Calculated properties

Q: What does DFT (PBEsol) give for a neutral magnesium vacancy (11-fold site) in Mg4Pd5Bi4 (space group R3m) (52-atom supercell)?
A: The average DOS within approximately ±0.4 eV of the Fermi level is 0.373 states/eV per atom.

Q: What does MS-PBEl give for HfTaFe4 (space group F-43m)?
A: The average DOS within approximately ±0.4 eV of the Fermi level is 0.752 states/eV per atom, the degree of spin polarisation around EF is -23.24 % and the maximum site-projected spin moment is 1.981 μ_B.

Task: estimate the DFT (r2SCAN) result for Ca8CuNi3 (space group Pm).
Answer: average DOS within approximately ±0.4 eV of the Fermi level 0.745 states/eV per atom and alloy formation enthalpy from the Pnma parent compounds Ca2Ni and Ca2Cu -0.365 meV per atom

Task: estimate the HSE12s result for P substituting for Si (site 1 of 8) in GeSi8C (space group R3m) (1 in 32).
Answer: average DOS within approximately ±0.4 eV of the Fermi level 0.057 states/eV per atom

Q: What does hybrid DFT (HSE06) give for a neutral Pt-on-Ga antisite in VPtGa (space group Cmcm) (24-atom cell)?
A: The average DOS within approximately ±0.4 eV of the Fermi level is 0.292 states/eV per atom, the net spin magnetisation per cell is 0.000 μ_B and the maximum site-projected spin moment is 2.148 μ_B.

Q: What does mTASK give for a neutral zirconium vacancy (site 2 of 2) in Zr8ZnN4 (space group P-1) (26-atom supercell)?
A: The average DOS within approximately ±0.4 eV of the Fermi level is 0.494 states/eV per atom.

Q: What does DFT (r2SCAN) give for a neutral platinum vacancy in PtPd4Cu3 (space group Pmma) (32-atom supercell)?
A: The average DOS within approximately ±0.4 eV of the Fermi level is 0.909 states/eV per atom.

Q: What does hybrid DFT (HSE06) give for a substitutional nickel impurity at the silver site in CsAgF3 (space group C2/m) (sublattice concentration 1/6) (remark: doubtful: the cells may be in different spin or electronic states, so their differences needn't come from the stated change)?
A: The average DOS within approximately ±0.4 eV of the Fermi level is 0.159 states/eV per atom.

Task: estimate the DFT (PBEsol) result for La3Sb (space group Pm-3m).
Answer: average DOS within approximately ±0.4 eV of the Fermi level 1.133 states/eV per atom

Q: What does DFT-LDA give for Sc6Ga2N (space group Fm-3m)?
A: The average DOS within approximately ±0.4 eV of the Fermi level is 0.864 states/eV per atom.

Task: estimate the DFT (r2SCAN) result for a neutral C interstitial in YPd3Al2 (space group P63/mmc) (36-atom cell).
Answer: average DOS within approximately ±0.4 eV of the Fermi level 0.406 states/eV per atom

Q: What does vdW-DF-C09 give for MgSc3Au2 (space group P4/mmm)?
A: The average DOS within approximately ±0.4 eV of the Fermi level is 0.925 states/eV per atom.

Task: estimate the HSE12s result for a neutral nickel vacancy in NiZnGa (space group P4_2/mmc) (24-atom supercell).
Answer: average DOS within approximately ±0.4 eV of the Fermi level 0.260 states/eV per atom

Task: estimate the DFT-LDA result for the neutral strontium self-interstitial in SrMgPd2Ga (space group I-4m2) (25-atom supercell).
Answer: average DOS within approximately ±0.4 eV of the Fermi level 0.448 states/eV per atom

Q: What does TASK give for a neutral indium-on-platinum antisite in BaPt4In (space group F-43m) (24-atom supercell)?
A: The average DOS within approximately ±0.4 eV of the Fermi level is 0.279 states/eV per atom.

Task: estimate the DFT (r2SCAN) result for a neutral nickel vacancy (12-fold site) in dinickel silicide (space group Pmmn) (36-atom supercell).
Answer: average DOS within approximately ±0.4 eV of the Fermi level 0.423 states/eV per atom